Simulation summary

| crystal | system | functional | remark | ¹⁷⁷Hf HFC principal value Aii (lowest in magnitude) [MHz] | ¹⁷⁷Hf principal hyperfine coupling constant (middle by magnitude) [MHz] | hafnium-177 hyperfine interaction tensor eigenvalue farthest from zero [MHz] |
|---|---|---|---|---|---|---|
| monoclinic hafnium dioxide | vacancy–Zr defect pair (v_{O}–Zr_{Hf}), charge +1, spin 1/2, on the O site with 3 Hf at a mean 2.08 Å, about C1 symmetry, nucleus: Hf with 7 O at 2.05 to 2.25 Å, 3.4 Å from the atom with the most spin | DFT-HSE06 | the isotropic part lacks core polarization | 13.3 | 13.8 | 14.7 |